First-principles data

Task: estimate the harmonic transition-state theory on r²SCAN+rVV10//rev-vdW-DF2 result for TiCl₄(ads) + AlCl₂(ads) → AlCl₃(ads) + TiCl₃(ads) on Al-terminated γ-TiAl(110) (remark: the same calculation in rev-vdW-DF2 missed its lab check on barriers; the energy of spin polarization is rev-vdW-DF2's; the slab's lower magnetic state isn't used).
Answer: base-10 logarithm of the per-site reverse rate constant in s⁻¹ at 300 °C and unit coverages 11.6

Q: What does r²SCAN+rVV10//rev-vdW-DF2 give for the reaction 2 Ni(CH2CHCH2)2(g) + SiH3CH3(g) → Ni2Si(s) + 7/2 CH3CHCH2(g) + 1/2 CH2CCH2(g) + CH3(g) (remark: this method missed its lab check, putting depositions too far uphill)?
A: The reaction energy from total electronic energies is -2.15 eV, the free energy change of the reaction at 200 °C, 1 bar of each gas is -3.73 eV, the free energy change of the reaction at 300 °C, 1 bar of each gas is -4.08 eV and the free energy change of the reaction at 400 °C, 1 bar of each gas is -4.42 eV.

Q: What does r²SCAN+rVV10 give for MoCl5 adsorbed on a full inhibitor layer of pivalic acid (bound by tBuCOOH + OH* → C5H9O2* + H2O; 3.6 per nm²), less one molecule per cell, on amorphous Al₂O₃ film surface with an areal OH density of 7.2/nm² (cell footprint 1.11 nm²) (remark: not checked against measurements; one patch of a glass that a learned potential made; the slab has a lower form)?
A: The energy of molecular adsorption, with negative values meaning bound is -0.79 eV.

Q: What does one-shot HSE06 on r²SCAN+rVV10 orbitals and geometries give for an unsupported 6-cation-layer ZrO₂ (001) slab cleaved from the monoclinic P21/c phase (after adsorption of 2 HF per 27 Å² on each of the two surfaces) (remark: not checked against measurements)?
A: The surface formation energy (mean of both faces, relative to the crystal and free HF at 0 K) is -0.65 J/m^2, the energy with respect to the bulk monoclinic (P21/c) phase and isolated HF at 0 K is -181.6 meV per cation and the binding energy per adsorbed HF relative to the pristine film (negative for favorable binding) is -1.781 eV.

Q: What does r²SCAN+rVV10 give for a freestanding (011)-oriented nonpolar Pbcn Hf₀.₅Zr₀.₅O₂ thin film with a thickness of 8 cation layers (indices based on a 4.9 × 5.7 × 5.2 Å unit cell, layered Hf/Zr ordering, bare surfaces) (remark: not checked against measurements)?
A: The in-plane surface stress τ in the direction of the 4.95 Å cell vector (positive in tension) is -2.42 N/m, the surface stress τ transverse to the 4.95 Å unit-cell edge (τ > 0 tensile) is -0.75 N/m and the absolute off-diagonal component of the surface stress tensor, with one axis along the 4.95 Å cell edge is 0.09 N/m.

Task: estimate the DD-r²SCAN result for P on O's site in MgO (Fm-3m) (net spin 0 μB at charge +3 and 1 μB at charge +2) (remark: it has rearranged away from the named sites; a lower electronic state was found; one charge is never the lowest (negative U); the carrier changes its orbital on the way; one vibration describes it poorly; such barriers missed their lab check, and real ones can be far lower).
Answer: Marcus-theory energy barrier to electron capture, initial charge +3 0.25 eV, classical hole capture barrier at charge +2 from the configuration coordinate diagram 0.02 eV and Marcus hole-capture barrier, q = +2 0.01 eV

Q: What does r²SCAN on r²SCAN+rVV10 geometries give for a surface Si atom (bonded to 4 Ni and Si, and to Mo of the adsorbate; 0.2 Å above the adsorbate-free surface's top heavy atom) beside reacted MoOCl4 (split into Cl3MoO (on Ni and Si) and Cl (on Si)) on bare NiSi(010), in the setting Pnma, whose b is the shortest axis (coverage 0.89 per nm²) (remark: the thin slab distorts; the surface is metastable, as it has a lower form; other products may be lower)?
A: The net Bader charge of the silicon atom in the ground state is 0.28 e and the final-state partial charge on Si from Bader analysis, including the charge of the core hole is -0.52 e.

Task: estimate the B2GP-PLYP-D3(BJ)//ωB97X-D3(BJ) result for gaseous NiH2 (name: nickel dihydride) (remark: not checked against measurements; a ground state's spin is unsure; an electronic state is unsure).
Answer: electron affinity (vertical) 1.72 eV

Task: estimate the rev-vdW-DF2 result for rhodium cluster (n = 5) on a monolayer MoSe₂ support (most stable configuration found, no reaction with the surface) (remark: the same calculation in r2SCAN+rVV10 missed its lab check).
Answer: cluster binding energy per atom vs. separated adatoms on the surface (positive = bound) 0.89 eV, reaction energy for cluster(N) → cluster(N−1) + isolated adatom, all adsorbed 1.50 eV, energy per atom relative to the bulk metal 2.22 eV and energy released per atom on forming the adsorbed cluster from free gas-phase atoms (positive if exothermic) 3.89 eV

Task: estimate the r²SCAN-D4//ωB97X-D3(BJ) result for the Br-loss channel forming CHFI⁻ in DEA to gaseous CHFBrI (remark: not checked against measurements).
Answer: thermochemical threshold at 0 K 1.23 eV

Task: estimate the r²SCAN+rVV10 result for the reaction B2H6(g) → BH3* + BH3(g) (dissociative adsorption) at two bonded surface atoms (bare Si and bare Si) on otherwise H-passivated Si(110) surface (cell cross-section 1.25 nm² parallel to the surface).
Answer: zero-point correction to E_ads before reaction 0.03 eV and ZPE(separated products) − ZPE(separated reactants) -0.18 eV

Task: estimate the CCSD(T)//ωB97X-D3(BJ) result for the gas-phase dissociation LaHEt2 → LaHEt + C2H5 (remark: not checked against measurements).
Answer: bond strength (BDE, 0 K) 2.68 eV

Q: What does HSE give for wurtzite GaN alloyed with Ca and Ta at 25% and 12.5% of the cation sites, respectively (0 GPa, Ga₃₀Ca₁₂Ta₆N₄₈ quasirandom supercell, single configuration) (remark: not checked against measurements)?
A: The open-circuit LA velocity along c, vL^D is 5.27 km/s.

Task: estimate the LAK ΔSCF on r²SCAN geometries result for an O atom (neighbours Ga at 1.87 Å (which has 4 O), Zn at 1.96 Å (4 O), Zn at 2.04 Å (4 O), In at 2.17 Å (5 O)) in amorphous In-Ga-Zn oxide (In:Ga:Zn = 3:1:2) (defect-free, quenched sample 1) (remark: not checked against measurements; a learned potential made the glass).
Answer: O 1s core-level shift (CLS) from the mean O binding energy in the pristine film 0.66 eV

Task: estimate the HSE result for β-AlLuB₄ (r²SCAN geometry, c < a < b setting).
Answer: G/A (ballistic) across (111) 0.435 ×10¹⁵ S/m²

Task: estimate the GGA-PBEsol result for the band of the Si-O stretch of OH bonded to Si (mixed with the motion of the slab's own bonds; the higher in wavenumber of 2 such; 2 modes per cell) at the reacting site after the step O-H* + SiMe3(NMe2) → O-SiMe2(NMe2)* + CH4 on amorphous SiO2 with 4.1 OH per nm² (1.5 nm² cell) (remark: not checked against measurements; one small patch, and a learned potential made the glass; the product may have lower forms; rough, from few k-points).
Answer: per-cell infrared absorption intensity summed over x and y in the surface plane 290 km/mol

Q: What does r²SCAN+rVV10 give for the reaction Zr* + 4 F* + CO(g) → Zr vacancy + ZrF4(CO)(g) at a top Zr atom (originally bonded to 6 F) on β-phase ZrF₄(-111) (simulation cell with a 1.80 nm² cross-section parallel to the surface) (remark: not checked against measurements)?
A: The net reaction energy per atom removed is 2.40 eV.

Q: What does PBEsol on r²SCAN+rVV10 geometries give for a freestanding HfO₂ membrane with (100) faces and 8 cation layers, derived from the tetragonal P42/nmc polymorph (both surfaces with 1 × (2 F in place of one O) per 37 Å² cell each, indexed to a 3.6 Å × 3.6 Å × 5.2 Å cell) (remark: not checked against measurements)?
A: The E_rel of the parent crystal (reference: bulk monoclinic P21/c) is 134.8 meV per cation.

Task: estimate the GGA-PBEsol result for polar orthorhombic (Pca21) Hf0.5Zr0.5O2 (stress-free, one quasi-random Hf16Zr16O64 cell, uniform polarization reversal with the polar and spacer layers swapping roles) (remark: not checked against measurements).
Answer: Ps along c (ΔP/2) 54.5 μC/cm²

Task: estimate the r²SCAN result for a Zn atom (bonded to 4 O at 1.91 to 2.01 Å) (the lower in coupling of 2 such) in amorphous oxide of In and Zn in the atomic ratio 1:5 (defect-free, melt-quenched sample 2) (remark: such values missed their lab check; a learned potential made the glass).
Answer: ⁶⁷Zn quadrupole coupling C_Q (eQV_zz/h) -19.8 MHz and EFG asymmetry parameter η 0.64

Task: estimate the binary-encounter-Bethe (BEB) theory on Hartree-Fock orbitals with an ωB97M-V threshold result for gaseous POBr2 (name: dibromooxophosphorus) (remark: not checked against measurements).
Answer: electron-impact ionization rate constant (Maxwellian EEDF, Te = 2 eV) 2.1e-16 m³/s, electron-impact ionization rate constant (Maxwellian EEDF, Te = 3 eV) 2e-15 m³/s, electron-impact ionization rate constant (Maxwellian EEDF, Te = 5 eV) 1.4e-14 m³/s and electron-impact ionization rate constant (Maxwellian EEDF, Te = 10 eV) 7.6e-14 m³/s

Q: What does PBEsol + Kubo-Greenwood give for randomly distributed Si vacancies in ScSi (Cmcm) (c = 6.2/100 per lattice site, or 12% relative to Si sites only, static ions, directional average) (remark: not checked against measurements; run without spin, though such a defect may be magnetic)?
A: The residual resistivity ρ0 is 125 uOhm cm and the ratio of residual resistivity ρ0 to defect content is 20 μΩ cm per % of sites.

Q: What does TASK on r²SCAN+rVV10 geometries give for a TiN(111)/t-Hf₀.₅Zr₀.₅O₂(100)/TiN(111) capacitor (P42/nmc film, Ti-terminated electrodes) under short-circuit boundary conditions (8 cation planes thick, ordered alloy, clamped to the polar phase's lattice, pseudocubic indices, fourfold axis in the plane along the polar phase's long axis, rock-salt TiN strained to fit the film, abrupt single-domain model) (remark: the same calculation in HSE06 missed its lab check)?
A: The conduction band offset from the electrode Fermi level, mean of both interfaces is 0.75 eV and the hole injection barrier averaged over the top and bottom electrodes is 4.82 eV.

Q: What does r²SCAN+rVV10 give for wurtzite-type AlN with scandium substituted on 16.7% of the cation sites ((0001) film, -1% biaxial strain, Al₄₀Sc₈N₄₈ SQS cell, homogeneous polarization switching via the h-BN-like structure) (remark: not checked against measurements)?
A: The energy barrier to polarisation reversal, ΔEb is 408.0 meV per formula unit and the E_reversed − E_initial (dopants fixed in place) is 1.3 meV per formula unit.